Simulation summary

RPBE//rev-vdW-DF2 run on Ru(CO)4 on O/Ru(0001) at an O precoverage of 10.1 atoms/nm², surface cell area 1.59 nm² (remark: the same calculation in rev-vdW-DF2 missed its lab check on clean surfaces; a ligand is bound by another atom than usual) finished: adsorption energy, with more negative values meaning stronger binding = -0.61 eV
optB88-vdW//rev-vdW-DF2 run on RhCl(CO)2 on Al/Rh(111) at an Al precoverage of 11.9 atoms/nm², surface cell area 1.01 nm² (remark: the same calculation in rev-vdW-DF2 missed its lab check on clean surfaces; a bond is so stretched that an adsorbate may be little more than its pieces; an adsorbed state may be short-lived; it may split as it lands; the search may have missed a lower arrangement of the layer) finished: adsorption energy, with more negative values meaning stronger binding = -4.24 eV, change in adsorption energy relative to the clean surface (positive = weaker binding) = -0.71 eV
r2SCAN+rVV10 run on CoCp(CO)2 adsorbed on bare rutile TiO2(110), molecularly adsorbed at 0.87 per nm² (remark: not checked against measurements; depends on the slab's thickness) finished: E_ad (negative values indicate attraction to the surface) = -1.11 eV